Calculated properties

HSE06+D3(BJ)//r2SCAN+rVV10 gives Pd_6/CH3–Si(111) (one CH3 on each top-layer Si atom) (lowest form found, unreacted with the surface) (remark: the same calculation in r2SCAN+rVV10 missed its lab check; may include a change of the surface itself; an atom lies within the surface; includes a change of depth between the clusters; rests on an intact structure that is metastable against reacting with the surface) an energy to split into supported clusters of 4 and 2 atoms of -8.60 eV.